compound & system & functional & remark & result \\
\hline
CoSi₂ thermal ALD with alternating Co₂(CO)₈ and Si₃H₈ pulses, Co₂(CO)₈ first, on CoSi₂(110) with mixed Co–Si termination & doses: 10 Pa for 2 s then 100 Pa for 10 s, with 5 s purges & a mean-field microkinetic model on RPBE//rev-vdW-DF2 (worse than guessing on published processes) & this model missed its lab check; growth from the precursor alone may be false; the model has no sink for the precursor's carbon, so any that stays limits growth; self-limited growth; the amount may depend on the film's assumed reach & net Co gain per ALD cycle at a substrate temperature of 200 °C 24 atoms/nm²; net Si gain per ALD cycle at a substrate temperature of 200 °C 48 atoms/nm²; net Co gain per ALD cycle at a substrate temperature of 300 °C 29 atoms/nm²; net Si gain per ALD cycle at a substrate temperature of 300 °C 58 atoms/nm²; net Co gain per ALD cycle at a substrate temperature of 400 °C 28 atoms/nm²; net Si gain per ALD cycle at a substrate temperature of 400 °C 55 atoms/nm² \\
three-step thermal ALD of CoAl from successive exposures of Al/Co-terminated CoAl(110) to (η⁵-C5H5)Co(CO)2, Al(CH₃)₂Cl and H₂ & doses: 10 Pa for 2 s then 100 Pa for 10 s then 100 Pa for 10 s, with 5 s purges & a mean-field microkinetic model on optB88-vdW//rev-vdW-DF2 (worse than guessing on published processes) & this model missed its lab check; the model has no sink for the precursor's carbon, so any that stays limits growth; self-limited growth, with solid C favoured; the cycles swing, perhaps falsely, and their mean is taken & net Co gain per ALD cycle at a substrate temperature of 400 °C 1.1 atoms/nm² \\
thermal ALD of Co on Co(0001) using Co(acac)2 and O₃ & doses: 10 Pa for 2 s then 100 Pa for 10 s, with 5 s purges, acac: acetylacetonate & a mean-field microkinetic model on optB88-vdW//rev-vdW-DF2 (worse than guessing on published processes) & this model missed its lab check; the growth of metal is probably false, as such processes give oxides; the model has no sink for the precursor's carbon, so any that stays limits growth; saturation is unsure, as dense layers rebuild the surface; no growth of Co, with solid Co3O4 favoured; that may be false, as this functional puts deposition too far uphill & net Co gain per ALD cycle at a substrate temperature of 100 °C 0.00 atoms/nm²; net Co gain per ALD cycle at a substrate temperature of 200 °C 0.00 atoms/nm² \\